Simulation summary

Compound, Space group, Method, Compression modulus [GPa]
KSeO₂Cl, P2₁/m, PBEsol, 11
Cd3HgS3Se, Pm, SevenNet-l3i5 (machine-learned potential), 51
BaMgCu, P4/nmm, PBEsol, 19
NaTlFe₂S₄, C2, PBEsol, 29